DFT results

* Mn2Ag2AsS6 (C2/m), (110) surface, 10.1 Å film: r2SCAN (remark: not the ground state) computed bandgap 0.00 eV
* ordered Cs<sub>1.5</sub>Rb<sub>0.5</sub>TeCl<sub>4</sub>Br<sub>2</sub> (P-4m2): HSE06 computed bandgap 3.05 eV
* IrKS<sub>2</sub> (11-20) (P-3m1), 7.3 Å film: HSE06 computed bandgap 1.41 eV
* Hf6NO (R-3), (11-20) surface, 11.0 Å film: HSE06 computed bandgap 0.00 eV